* a-In–Ga–Zn–O with cation ratio In:Ga:Zn = 3:1:2, In atom (bonded to 5 O; 2.74 Å from the defect) at interstitial H (charge -1; as a hydroxyl; nearest metals Ga at 2.3 Å, In at 2.7 Å, In at 2.7 Å, Zn at 3.1 Å and In at 3.2 Å): HSE06 on r2SCAN geometries (remark: such values missed their lab check, which had only other elements; a learned potential made the glass; metals trap two of the electrons, and in HSE06 such forms are almost never as stable as charge +1; includes a lasting rearrangement of the glass) quadrupole coupling C_Q of ¹¹⁵In -205 MHz
* β-Si3N4, B-Ti pair (BSi–TiSi), charge -1, Cs symmetry: RPBE at r2SCAN's lattice mean distance from B to 3 N neighbours (for the defect's B) 1.586 Å